1. low quartz (silica), defect pair of a substitutional gallium impurity at the silicon site and hydrogen at an interstitial site (Ga_Si–H_i), charge +1, spin 1/2, about C1 symmetry, nucleus: O with 1 Si at 1.60 Å and 1 Ga at 1.74 Å, 3.01 Å from the atom with the most spin: HSE (remark: HSE06, which gave the structure, may spread the hole too far) spin-up minus spin-down p occupation in the atom's PAW sphere 0.043 electrons
2. monoclinic HfO2 (P21/c), interstitial N, charge 0, spin 1/2, about C1 symmetry, nucleus: O with 1 N at 1.39 Å and 3 Hf at 2.17 to 2.30 Å, 1.39 Å from the atom with the most spin: HSE spin-up minus spin-down p occupation in the atom's PAW sphere 0.152 electrons
3. alpha-alumina (R-3c), defect pair of a substitutional nitrogen impurity at the oxygen site and hydrogen at an interstitial site (N_O–H_i), charge -1, spin 1/2, about C1 symmetry, nucleus: O with 4 Al at 1.85 to 1.94 Å and 1 H at 2.03 Å, 2.03 Å from the atom with the most spin: HSE (remark: this charge is never the stable one) spin-up minus spin-down p occupation in the atom's PAW sphere 0.041 electrons